Computed values

- CaBi2O4 (space group R-3m), on the lattice of SrBi2O4: r2SCAN+rVV10 average nearest-neighbour interatomic distance 2.153 angstrom, Ca-site bond length averaged over the 6 nearest neighbours 2.481 angstrom
- MgZnO2 (space group P-4m2), +2% biaxial strain in the (001) plane: r²SCAN E_strained − E_unstrained 2.570 meV per atom, mean biaxial stress (tension positive) 1.747 GPa
- Sc2GeSe4 (space group Fd-3m): r²SCAN calculated band gap 0.88 eV
- TiPtAuLi (space group I-4m2): PET-MAD-S 1.6 (machine-learned potential) elastic tensor component C44 38.63 GPa, Poisson's ratio (Voigt–Reuss–Hill average) 0.424, longitudinal acoustic velocity (polycrystalline average) 3.546 km s⁻¹, aggregate shear-wave velocity V_S 1.290 km s⁻¹, Debye characteristic temperature from elastic data 176.0 K